HgPd2Sc3 (P4/mmm), on the lattice of Sc3Cu2Hg / PBEsol (remark: doubtful) / N(E) within ~0.2 eV of EF: 0.825 states/eV per atom
CGe3Si2 (P3m1) / PBEsol / average volume per atom: 18.1 Å³/atom
Co4Ga3V (I4/mmm) / PET-OMat-S (machine-learned potential) / average volume per atom: 12.0 Å³/atom
AgAuLa2O4 (P-1), +2% uniaxial strain along [010] / PBEsol+D3(BJ) / mh* (harmonic average over directions): 0.862 m0
GeIrSr2 (R3m) / r2SCAN / C33: 34.31 GPa / C44: 2.85 GPa / Hill-averaged Poisson ratio: 0.345
CdMgSe6Zn4 (P3m1) / HSE06 / average volume per atom: 24.6 Å³/atom
In2Mn3Si (Cmmm) / PBEsol (remark: doubtful: the cells may differ in a second way, such as a distortion that only some of them made, so their differences needn't come from the stated change) / bulk modulus B: 105 GPa
Fe6PdPt (Fm-3m) / PET-OMat-S (machine-learned potential) / average volume per atom: 13.0 Å³/atom
HfSe6V2 (C2/m), on the lattice of HfPt2Se6 / r²SCAN+rVV10 / average nearest-neighbor distance: 2.526 Å / average V-site bond length (6 nearest neighbors): 2.549 Å
GaLa2Te (Cmcm) / HSE06 / formation energy per atom: -1.26 eV atom⁻¹
K3BBi2 (C2/c) / rSCAN / mh* (harmonic average over directions): 0.566 m0
C28H26Si2 (P-1) / HSE06+D3 / theoretical VBM–CBM gap: 1.63 eV
NaHg2GaS4 (Ama2) / PBEsol / electron effective mass: 0.07 m0
Pd3Se4 (C2/m) / PBEsol+DMFT / highest long-lived on-site d-electron moment in the paramagnetic (PM) phase: 0.043 μ_B / maximum instantaneous local moment of a d shell: 0.934 μ_B / mass enhancement m*/m: 1.058
HfMo3Se2Te6 (P3m1), +1.2% uniaxial strain along [0001] / r²SCAN+rVV10 / N(E) within ~0.4 eV of EF: 0.210 states/eV per atom
ZrSiSe (P4/nmm) / PBEsol (remark: without LO-TO splitting) / ω_max(Γ): 343 1/cm